DFT results

We ran GGA-PBEsol on Co7Ni5 [Pmm2] (uniaxial strain ε = +1% along [001]) and found that its average DOS within approximately ±0.4 eV of the Fermi level is 1.143 states/eV per atom, its spin polarisation of the electronic states near the Fermi level is -62.55 %, its largest atomic spin magnetic moment is 1.698 μB, its strain energy per atom is 0.671 meV/atom and its uniaxial stress (+ tensile, − compressive) is 1.966 GPa.

When CmPd3 [Pm-3m] is calculated with r2SCAN+SOC, the average DOS within approximately ±0.4 eV of the Fermi level is 0.475 states/eV per atom, the largest atomic spin magnetic moment is 6.585 μB and the max. abs. orbital moment on a single atom is 0.214 μB.

We ran vdW-DF2 on IrIn2BiO8 [Cmmm] and found that its average DOS within approximately ±0.4 eV of the Fermi level is 0.261 states/eV per atom, its spin polarisation of the electronic states near the Fermi level is 15.99 % and its largest atomic spin magnetic moment is 0.813 μB.

When BaY2Se3 [P-3m1] (ordering with P3m1 symmetry, 33% of pairs unlike) is calculated with r2SCAN meta-GGA, the average DOS within approximately ±0.4 eV of the Fermi level is 0.431 states/eV per atom.

When Sb3Te3O [P6_3/m] is calculated with MS2 (remark: doubtful), the average DOS within approximately ±0.4 eV of the Fermi level is 0.345 states/eV per atom.

We ran r2SCAN+D3(BJ) on Nb2Sn3Se10 [C2/m] (lattice parameters set to Nb2Sn3S10 values) and found that its average DOS within approximately ±0.4 eV of the Fermi level is 0.305 states/eV per atom.

We ran r2SCAN meta-GGA on Co3Cu2AgSb6 [R-3] (on the lattice of Co3AgPd2Sb6) and found that its average DOS within approximately ±0.4 eV of the Fermi level is 0.591 states/eV per atom.

When ordered In0.5Ga0.5Se [P4/mmm] is calculated with HSE06 hybrid DFT, the average DOS within approximately ±0.4 eV of the Fermi level is 0.329 states/eV per atom.